{"compound": "RuAl (CsCl prototype), Σ5 (310)[001] symmetric tilt GB, Ag on Ru site", "system": "substituting on the most open Ru site, one solute atom per 0.84 nm²", "method": "DFT-r2SCAN", "remark": "not checked against measurements", "solute binding energy relative to a substitutional site in bulk RuAl, negative if bound [eV]": -0.02}